compound; symmetry; case; theory; remark; work function φ [eV]
(100)-oriented orthorhombic BaMnN3 surface; No. 63; 8.3-Å-thick slab; DFT-HSE06; -; 3.7
La3Pd6Zn2Al; -; film with its surfaces parallel to the (10-10) planes, thickness: approx. 10 Å, indexing: ordered cell, substitution: Y for outermost La; DFT-HSE06; doubtful: the cells may differ in a second way, such as a distortion that only some of them made, so their differences needn't come from the stated change; 4.0